Calculations on a neutral Oᵢ center in HfWO₅ (Pmma) (supercell of 28 atoms) with GGA-PBE yield a maximum change in position of a host atom of 0.372 angstrom.
With DFT-LDA, we obtain for a neutral Liᵢ center in MgTe (F-43m) (supercell of 32 atoms) a maximum change in position of a host atom of 0.085 angstrom.
Calculations on a neutral Seᵢ center in trigonal Se (supercell of 27 atoms) with GGA-PBEsol yield a maximum change in position of a host atom of 1.062 angstrom.
Calculations on a neutral Hᵢ center in TiSi₃C₄ (R3m) (supercell of 32 atoms) with GGA-PBEsol yield a maximum change in position of a host atom of 0.162 angstrom.